Simulation summary

compound & symmetry & functional & remark & result \\
\hline
Hf2GePtS8 & C2/m & HSE06 hybrid DFT & - & calculated band gap 1.34 eV \\
Fe2Co2NiPt3 & Fmmm, orthorhombic & EAM (force field) & - & shear modulus (Hill average) 53.58 GPa; Young's modulus (Hill average) 147.5 GPa; highest zone-centre vibration of the computed cell 255.7 cm⁻¹; energy of mixing from FeCoNi2 and FeCoPt2 in the P4/mmm structure -11.97 meV/atom; Poisson's ratio (Hill average) 0.376; longitudinal speed of sound in a polycrystal 4.277 km/s \\
AgCd2GaSe4 & I-42m, tetragonal & DFT-LDA & - & volume 25.8 Å³/atom \\
AlBPSb & P3m1, trigonal & TASK & - & electron effective mass 0.26 m_e \\
V3Mo5 & Im-3m, cubic & DFT-LDA & without LO-TO splitting & highest zone-center phonon 302 cm-1 \\
LaAuCu4 & F-43m, cubic & r2SCAN meta-GGA & - & density of states within about 0.2 eV of the Fermi level 0.493 states/eV per atom; Drude plasma energy (mean over directions) 3.639 eV; resistivity times mean free path, ρλ (mean over directions) 18.46 10⁻¹⁶ Ω m² \\
Zr2PdSb3 & P-4m2, tetragonal & MS-PBEl & - & density of states within about 0.2 eV of the Fermi level 0.529 states/eV per atom \\
TaTiPd2 & P4mm, tetragonal & rev-vdW-DF2 & - & volume 15.9 Å³/atom \\